Calculated properties

1. HfNH in R3̄m, rhombohedral, (0001) surface: r2SCAN+rVV10 ionization potential 5.24 eV
2. LaScS₃ in Pnma, orthorhombic: DFT (r2SCAN) volume 22.9 Å³ per atom
3. B2 LiMg: r2SCAN+rVV10 energy above competing phases -8 meV/atom, states at Fermi level 0.39 per eV per atom
4. vacancy-ordered double perovskite rubidium hexabromoplatinate: r2SCAN+rVV10 net moment 0.00 μB per atom
5. CdZrF6 in R-3: DFT (r2SCAN) hole self-trapping energy 1.83 eV, depth of the self-trapped hole's level 4.56 eV
6. tetragonal LiYO₂ in I4₁/amd, tetragonal: rev-vdW-DF2 density 4.16 g/cm³, energy above competing phases 30 meV/atom [lab value: LiYO2 (phase not stated): density = 4.12 g/cm³]
7. Ba₃BiO in Pm3̄m, cubic, (110) surface: r2SCAN+rVV10 surface energy 0.51 J/m²
8. Cu: the Cu(111) surface with 1 F and 2 S added, structure a57ff9: PBEsol energy from the start 0.03 eV